DFT (LDA) predicts that ZnS (zinc(II) sulfide) [P63/mmc] has a formation enthalpy of -0.7 eV atom⁻¹. Experimentally, ZnS (zinc blende, F-43m) has a formation enthalpy of -203 kJ/mol (298 K).
PET-OMat-S (machine-learned potential) predicts that TiTaMo [Imma] has a formation enthalpy of -0.1 eV atom⁻¹.
DFT-PBEsol gives C2Si3 [Imm2] a formation enthalpy of 0.3 eV atom⁻¹.
DFT-r2SCAN predicts that AlCu2Se2 [I4/mmm] (remark: doubtful: it includes the strain energy of another functional's geometry) has a formation enthalpy of 0.0 eV atom⁻¹.
LAK predicts that Sr2RuNbO6 [P4/mmm] (remark: doubtful: it includes the strain energy of another functional's geometry) has a formation enthalpy of -2.7 eV atom⁻¹.
PET-OMat-S (machine-learned potential) predicts that Co3Ni2Si10 [C2/m] has a formation enthalpy of -0.4 eV atom⁻¹.
rVV10 predicts that AsCd2Cl [R3m] (remark: doubtful: it includes the strain energy of another functional's geometry) has a formation enthalpy of -0.4 eV atom⁻¹.
MACE-MPA-0 (machine-learned potential) predicts that CdMg3Te8Zn4 [Pm] has a formation enthalpy of -0.6 eV atom⁻¹.
PET-OMAD-S (machine-learned potential) gives C5Ge3Si5Sn3 [P3m1] (remark: doubtful: it includes the strain energy of another functional's geometry) a formation enthalpy of 0.4 eV atom⁻¹.
DFT-r2SCAN predicts that FePrS3 [Pm-3m] (remark: doubtful: it includes the strain energy of another functional's geometry) has a formation enthalpy of -1.1 eV atom⁻¹.
DFT (LDA) predicts that Hf2O8SiZr [Amm2] (remark: doubtful: it includes the strain energy of another functional's geometry) has a formation enthalpy of -3.4 eV atom⁻¹.
optB88-vdW gives Co6FeNi5 [P3m1] (remark: doubtful: it includes the strain energy of another functional's geometry) a formation enthalpy of 0.0 eV atom⁻¹.
DFT-r2SCAN predicts that HfTiN [Pmn21] (remark: doubtful: it includes the strain energy of another functional's geometry) has a formation enthalpy of -1.4 eV atom⁻¹.
rev-vdW-DF2 gives ReS3TaTe [P3m1] a formation enthalpy of -0.7 eV atom⁻¹.
LAK gives a 2D form of SbScSeTe2 a formation enthalpy of -0.7 eV atom⁻¹.
DFT-PBEsol gives Br4MgSr [P4/mmm] a formation enthalpy of -1.7 eV atom⁻¹.